Simulation summary

Within r2SCAN+U, Mo₂Nb₂Sr₃BaO₁₂ [No. 81] is found to have a magnetic moment per atom of 0.00 Bohr magnetons per atom.
Ga₂TeSe₄ [No. 87] was studied in DFT-r2SCAN, where its magnetic moment per atom equals 0.00 Bohr magnetons per atom.
Within DFT-HSE06, Lu₄La₂O₉ [No. 12] is found to have a magnetic moment per atom of 0.00 Bohr magnetons per atom.
Sm₅RbTe₈ [No. 12] was studied in DFT-PBE (remark: 4f moments left out), where its magnetic moment per atom equals 0.00 Bohr magnetons per atom.
H₃IO₂ [No. 4] was studied in r2SCAN+D4, where its magnetic moment per atom equals 0.00 Bohr magnetons per atom.
Within DFT-PBE, famatinite Cu3SbS4 [I-42m] is found to have a magnetic moment per atom of 0.00 Bohr magnetons per atom.
Y3C4S [Immm] was studied in DFT-r2SCAN, where its magnetic moment per atom equals 0.00 Bohr magnetons per atom.
Be₂BaAs₂ [No. 139] was studied in DFT-PBE, where its magnetic moment per atom equals 0.00 Bohr magnetons per atom.
Within DFT-PBE, WTa₂GeC [No. 63] is found to have a magnetic moment per atom of 0.00 Bohr magnetons per atom.
Within DFT-r2SCAN, Ga₂Mn₂La [No. 139] is found to have a magnetic moment per atom of 0.00 Bohr magnetons per atom.
Within r2SCAN+rVV10, Au₄OF₂ [No. 122] is found to have a magnetic moment per atom of 0.00 Bohr magnetons per atom.
Mo₂WCrO₆ [No. 146] was studied in r2SCAN+U, where its magnetic moment per atom equals 0.00 Bohr magnetons per atom.
Within DFT-r2SCAN, Ru₆ScGdC₂ [No. 225] is found to have a magnetic moment per atom of 0.70 Bohr magnetons per atom.
MnCuTeI [No. 24] was studied in DFT-r2SCAN, where its magnetic moment per atom equals 0.00 Bohr magnetons per atom.
BeNiS2 [P-4m2] was studied in r2SCAN+rVV10, where its magnetic moment per atom equals 0.00 Bohr magnetons per atom.
Within DFT-HSE06, CdNa₄S₃ [No. 44] is found to have a magnetic moment per atom of 0.00 Bohr magnetons per atom.
La2CrO6 [C2/c] was studied in DFT-PBE, where its magnetic moment per atom equals 0.00 Bohr magnetons per atom.
AgPaF6 [P42/m] was studied in DFT-r2SCAN, where its magnetic moment per atom equals 0.00 Bohr magnetons per atom.
cubic perovskite SnKCl₃ was studied in HSEsol, where its magnetic moment per atom equals 0.00 Bohr magnetons per atom.
Within DFT-r2SCAN, GaZr₄P [No. 97] is found to have a magnetic moment per atom of 0.00 Bohr magnetons per atom.
Within r2SCAN+U+rVV10, VCoTl₂Cl₆ [No. 7] is found to have a magnetic moment per atom of 0.00 Bohr magnetons per atom.
Within DFT-PBE, Tl2NiPdF6 [Fm-3m] is found to have a magnetic moment per atom of 0.00 Bohr magnetons per atom.
Within DFT-r2SCAN, Mg₄NaAs₃ [No. 166] is found to have a magnetic moment per atom of 0.00 Bohr magnetons per atom.
Within r2SCAN+U, TcCrLiO₄ [No. 20] is found to have a magnetic moment per atom of 0.00 Bohr magnetons per atom.